Calculated properties

| Formula | Space group | Functional | Remark | Maximum zone-center phonon frequency (no LO-TO splitting) [1/cm] |
|---|---|---|---|---|
| rhombohedral CuO3Ta | R-3 | MACE-MPA-0 (machine-learned potential) | without LO-TO splitting | 700 |
| trigonal CaCd7O8 | P3m1 | SevenNet-l3i5 (machine-learned potential) | without LO-TO splitting | 438 |